Simulation summary

Pd2Se3 [R-3m] by SevenNet-l3i5 (machine-learned potential) (remark: doubtful: it includes the strain energy of another functional's geometry) -> E_f -0.27 eV/atom